Computed values

o-hafnium oxide (Pca21), pair made of an aluminum substitutional on hafnium and a nitrogen substitutional on oxygen (AlHf–NO), charge +3, spin 1/2, on the O site with 3 Hf at a mean 2.10 Å, about C1 symmetry, nucleus: O with 1 N at 1.35 Å and 2 Hf at 2.21 to 2.29 Å, 1.35 Å from the atom with the most spin
functional: r²SCAN on HSE06 geometries
remark: the electron may be partly the host's own
¹⁷O quadrupolar coupling constant C_Q: -12.9 MHz
spin density integrated over the atom's Voronoi cell: 0.122 electrons